First-principles data

According to r²SCAN+SOC, BaAlAuGa2 (space group Imm2) has an electronic DOS in a window of about ±0.2 eV centered on the Fermi energy of 0.384 states/eV per atom.
According to CAM-B3LYP, CsKAuBi (space group Ama2) has a calculated bandgap energy of 3.6 eV.
At the hybrid DFT (HSE06) level, Sn<sub>2</sub>Cu<sub>2</sub>ZrY (space group P-6m2) shows a lowest optical phonon frequency at Γ (imaginary shown as negative) of 93.82 cm⁻¹.
According to r²SCAN+D3(BJ), ε-InSe has an atomic volume of 30 Å³/atom.
At the DFT (r2SCAN) level, ordered Rb<sub>0.5</sub>Na<sub>0.5</sub>ZnSb (space group P-3m1) shows an electron band mass of 0.08 m_e.
At the LAK level, Zn<sub>4</sub>CaSe<sub>4</sub>Te (space group Imm2) (remark: doubtful: it includes the strain energy of another functional's geometry) shows a formation enthalpy of -1.0 eV atom⁻¹.
At the DFT-PBEsol level, half-Heusler PdYSb (-2.4% biaxial strain in the (001) plane) shows an atomic volume of 22 Å³/atom.
According to M08-SO, ordered In<sub>0.5</sub>Al<sub>0.5</sub>P (space group P3m1) (-2.25% uniaxial strain along [0001]) has a calculated bandgap energy of 4.1 eV. Measurements on In0.5Al0.5P (alloy, F-43m) find a smallest direct gap of 2.61 eV (film, 6e+17 carriers per cm³, p-type cladding layer in laser structure, photoreflectance).
According to DFT-PBEsol, HfNbMo2N4 (space group P2/m) has a crystallographic density D<sub>x</sub> of 10.33 g/cc, a ⟨d<sub>NN</sub>⟩ of 2.188 Å, an a of 4.979 Å, a b of 2.920 Å, a c lattice constant of 5.741 Å and a conventional-cell β of 90.03 °.
At the HSE06+D3(BJ) level, LuBi3O4Br4 (space group I4mm) shows a calculated bandgap energy of 3.3 eV.
At the DFT-PBEsol level, PdRbCsH<sub>4</sub> (space group Pmmm) (remark: doubtful) shows a harmonic mean of the directional hole effective masses of 0.732 m_e.
At the hybrid DFT (HSE06) level, VNb<sub>5</sub> (space group Cmmm) shows a formation enthalpy of 0.0 eV atom⁻¹.